First-principles data

crystal, space group, method, R(450 nm) [%], R(550 nm) [%], R(633 nm) [%], R(650 nm) [%]
CrRhPt, I4mm, DFT-r2SCAN, 65, 66, 68, 68